Calculated properties

We ran r2SCAN ΔSCF on a Zn atom (with a share of the trapped electrons; neighbours O at 2.03, 2.13 and 2.15 Å; nearest metal Ga at 2.51 Å; 1.64 Å from the defect) at an O vacancy holding one H (charge -1; as H on metal; the missing O was bonded to 1 Ga and 2 Zn; nearest metals Zn at 1.6 Å, Ga at 1.7 Å, Zn at 2.1 Å, Zn at 2.8 Å and Zn at 3.7 Å) in InGaZnO4 (amorphous, low density, 5.24 g/cm³) (remark: not checked against measurements; a learned potential made the glass; it may ionize in a larger cell; metals trap two of the electrons, and in HSE06 such forms are almost never as stable as charge +1; without the cell's charged background, about 0.2 eV higher per unit of positive charge) and found that its core-level Zn 2p binding-energy shift (relative to its element's mean in the defect-free film) is -0.05 eV.